Computed values

r2SCAN meta-GGA gives a film, in (101̄0) orientation, of MoVC₂ (≈10 Å thick, C → Si substitution at the outermost C sites) a DOS near EF (about ±0.2 eV) of 0.815 states/eV per atom. HSE06 hybrid DFT predicts that a (110) slab of CaPtPdIn (#216) (7.1 Å slab) (remark: doubtful: it includes the strain energy of another functional's geometry) has a surface energy σ of 0.72 J m⁻². DFT (PBEsol) predicts that a (112̄0) slab of HgZn₂Te₃ (#156) (8.8 Å slab) has an E_vac − E_VBM of 5.11 eV. rVV10 gives 1T-PtS2 (P-3m1) a harmonic mean of the directional hole effective masses of 0.712 m_e.